{"formula": "MgCa3N", "sg": "Pm-3m", "xc": "HSE06 hybrid DFT", "atomic volume [Å³ per atom]": 25}